Computed values

- Y5Mg2Fe2 (Cmce, no. 64): DFT-r2SCAN mean Bader charge on yttrium atoms 1.14 e, mean Bader charge on magnesium atoms -0.89 e, mean Bader charge on iron atoms -1.96 e
- RhICl2 (C2/m): r²SCAN+rVV10 formation energy per atom -0.74 eV per atom
- Rb2OsBrCl6 (P-1, no. 2): r²SCAN+rVV10 energy separation to the next valence band of the same spin 0.04 eV
- KCr(C2O4)2·2H2O (C2/m, no. 12): DFT-HSE06 size of the largest magnetic moment inside any chromium atomic sphere 2.46 μ_B
- La2AgAu3 (Fmmm): DFT-r2SCAN mean Bader charge on lanthanum atoms 1.63 e, mean Bader charge on silver atoms -0.46 e, mean Bader charge on gold atoms -0.93 e
- LaNiIn (C2/m, no. 12): DFT-r2SCAN position of the reflectivity dip 540 nm, R at the reflectance dip 48 %
- ScMgIr4 (F-43m, no. 216): DFT-r2SCAN g(EF) 0.86 per eV per atom
- Ba5Nb3O3F20 (P6_3/m, no. 176): DFT-r2SCAN total magnetic moment per atom 0.03 Bohr magnetons per atom
- FePdPt2O6 (Cmmm, no. 65): DFT-HSE06 calculated smallest direct gap 1.92 eV, calculated band gap with SOC 1.73 eV
- CaZn3V4O12 (P-1, no. 2): r²SCAN+U Curie temperature 111 K, magnetic transition temperature from mean-field theory (MFT) 150 K, ΘCW 140 K, energy span of the magnon dispersion 144 meV, magnon stiffness constant D 200 meV Å², magnetic exchange stiffness (Aex) 1.6 pJ/m
- SrCaNi8Sn4 (I422): DFT-r2SCAN width of the hyperbolic frequency range 0.00 eV, mean ε2 over 800–2500 nm (interband only, no Drude term) 32
- BiVO3F (P2_1/c, no. 14): r²SCAN+U elastic stiffness C11 69.9 GPa, elastic stiffness C12 37.4 GPa, elastic stiffness C13 45.0 GPa, elastic stiffness C22 115 GPa, elastic stiffness C23 45.1 GPa, elastic stiffness C33 183 GPa
- LaSc3Ag2 (P4/mmm, no. 123): DFT-r2SCAN shortest Sc–Ag distance 2.95 Å, dNN(La–La) 3.45 Å
- Ca2Pd3Sn4 (Cmce): DFT-r2SCAN interband imaginary permittivity ε″ at 0.5 eV 115, interband imaginary permittivity ε″ at 0.75 eV 54, interband imaginary permittivity ε″ at 1 eV 36, interband imaginary permittivity ε″ at 1.25 eV 28, interband imaginary permittivity ε″ at 1.5 eV 23, interband imaginary permittivity ε″ at 2 eV 14
- TlHg2UI6 (R-3, no. 148): r²SCAN+U me* (∥ ab) 3.5 m_0, effective electron mass in the c direction 4.3 m_0
- Ti2(SO4)3 (P-1): DFT-HSE06 calculated smallest direct gap 2.91 eV
- CaYMg2Au4 (R-3m, no. 166): DFT-r2SCAN Fermi-level density of states g(EF) in the presence of SOC 0.44 per eV per atom
- Tl2Ni3S4 (Fmmm, no. 69): DFT-r2SCAN cell volume per atom 20.8 A^3/atom
- LiTl2RhCl6 (P-3m1, no. 164): r²SCAN+rVV10 energy above hull (E_hull) 0.0 meV/atom, crystal binding energy relative to isolated atoms 3.32 eV per atom, mass per unit volume 5.13 g cm⁻³, formation energy per atom including spin-orbit coupling -1.281 eV per atom
- Sc3Cu2Ga2 (Immm, no. 71): DFT-r2SCAN elastic stiffness C11 112 GPa, elastic stiffness C12 48.0 GPa, elastic stiffness C13 72.2 GPa, elastic stiffness C22 196 GPa, elastic stiffness C23 65.2 GPa, elastic stiffness C33 173 GPa
- SrNi4Si6 (I-42m): DFT-r2SCAN formation energy per atom -0.30 eV per atom
- GdBi2O4At (P4/mmm, no. 123): r²SCAN shifted to the HSE06 gap calculated absorption onset energy minus bandgap 0.63 eV, lowest photon energy with direct absorption coefficient α_dir ≥ 10 μm⁻¹ 3.17 eV, coefficient of direct absorption for 589 nm light 4.1 per μm, ideal solar cell efficiency η (thickness L = 0.5 μm, direct absorption) 15.1 %
- FeNpO4 (P2_1/c, no. 14): r²SCAN+U shifted to the HSE06 gap calculated absorption onset energy minus bandgap 0.06 eV, lowest photon energy with direct absorption coefficient α_dir ≥ 10 μm⁻¹ 2.39 eV, coefficient of direct absorption for 589 nm light 2.9 per μm, ideal solar cell efficiency η (thickness L = 0.5 μm, direct absorption) 31.5 %
- C15H19NO3 (P2_1, no. 4): r²SCAN+rVV10 shifted to the HSE06 gap refractive index at 589 nm in a direction 38° from the a axis 1.62, refractive index for 589 nm light polarised parallel to the b-axis 1.73, n (λ = 589 nm, E at 21° to c) 1.75
- SbCl3F2 (I4, no. 79): r²SCAN+rVV10 average Bader volume per Sb atom 10.8 Å3, average Bader volume per Cl atom 32.1 Å3, average Bader volume per F atom 15.3 Å3
- CaWSbO6 (C2/c, no. 15): r²SCAN+U formation energy per atom -2.28 eV per atom
- K2HfBr2Cl4 (C2/m): r²SCAN+rVV10 elastic stiffness C11 28.7 GPa, elastic stiffness C12 11.9 GPa, elastic stiffness C13 12.6 GPa, elastic stiffness C22 30.7 GPa, elastic stiffness C23 8.1 GPa, elastic stiffness C33 23.2 GPa
- Sr3PdIn3Ge2 (P-62m, no. 189): DFT-r2SCAN shortest In–Ge distance 2.94 Å, shortest Pd–In distance 2.94 Å, shortest Sr–Pd distance 3.15 Å
- SrCa2MoN4 (Pbca, no. 61): r²SCAN + SOC spin splitting of the valence band 0.00 meV, spin-splitting coefficient αVB 0.00 eV Å, spin-orbit-induced spin splitting in the conduction band 0.00 meV, CB spin-splitting coefficient α 0.00 eV Å
- Zr6CrSi2 (P-62m, no. 189): DFT-r2SCAN EFG Vzz (Cr) 4.55 ×10²¹ V/m², Cr quadrupolar asymmetry parameter ηQ 0.08, magnitude of CQ(Cr) 16.5 MHz, highest NQR transition frequency for Cr 8.26 MHz, EFG Vzz (Si) 1.88 ×10²¹ V/m², Si quadrupolar asymmetry parameter ηQ 0.05
- Pb2US4Br (C2/m, no. 12): r²SCAN+rVV10 n-type DOS effective mass 9.3 m_0, CB effective density of states at 300 K 7.1e+20 per cm³, CB1–CB2 separation within the CBM spin channel 0.05 eV, valence-band hole effective mass 15 m_0, density of states effective mass of holes 4.8 m_0, NV (300 K) 2.6e+20 per cm³
- In2VBr6 (R3): r²SCAN+U+rVV10 cell volume per atom 34.0 A^3/atom